First-principles data

HISS predicts that Pd<sub>3</sub>S (Cmcm) has a volume of 16 Å³/atom.

hybrid DFT (HSE06) predicts that Al<sub>2</sub>SbAs (P-42<sub>1</sub>m) (2/2 superlattice) has a volume of 27 Å³/atom.

DFT (LDA) predicts that Mn<sub>2</sub>Cu<sub>5</sub>Ni<sub>5</sub> (Pmm2) (1/1 superlattice) (remark: not the ground state; doubtful: it includes the strain energy of another functional's geometry) has a formation energy of 0.1 eV/atom.

HISS predicts that a 2D form of VSe<sub>2</sub>H (2L, θ = 180°, Se atop Se) has an electron affinity of 4.0 eV.

DFT-PBEsol predicts that AgInSeS (Pc) (2 + 2 superlattice) has a volume of 26 Å³/atom.

DFT-PBEsol predicts that KScO<sub>2</sub> (P6<sub>3</sub>/mmc) has a volume of 13 Å³/atom.

vdW-DF3-opt2 predicts that Zr<sub>2</sub>CN (P4/mmm) (1/1 superlattice) has a bulk modulus of 246 GPa.

hybrid DFT (HSE06) gives LaCmCl<sub>6</sub> (P-6) a largest spin moment on one atom of 6.779 μB.

DFT-PBEsol gives Ca<sub>6</sub>Mg<sub>2</sub>CN (P4/mmm) (1/1 superlattice) a bulk modulus of 42 GPa.

hybrid DFT (HSE06) gives MnCoFe<sub>6</sub>Pd<sub>2</sub>Ni<sub>2</sub> (Pm) (1/1 superlattice) a net magnetic moment of 2.2 μB/atom.

DFT-PBEsol predicts that NiAl<sub>2</sub> (Fm-3m) has a volume of 15 Å³/atom.

DFT (r2SCAN) gives magnesium titanate (MgTiO<sub>3</sub>) (Cmcm) a mean electron effective mass of 1.21 m_e.

hybrid DFT (HSE06) predicts that HfZrN<sub>2</sub> (P6<sub>3</sub>/mmc) (remark: doubtful: it includes the strain energy of another functional's geometry) has a formation energy of -2.0 eV/atom.

PET-OMAD-S (machine-learned potential) predicts that Hf<sub>2</sub>Zr<sub>2</sub>C (P4mm) (2/2 superlattice) has a bulk modulus of 128 GPa.

PET-MAD-S 1.6 (machine-learned potential) predicts that Cu4TiGeS6 (Cm) has a bulk modulus of 79 GPa.

DFT-PBEsol gives CoIr2PdGe4 (Pm) a formation energy of -0.4 eV/atom.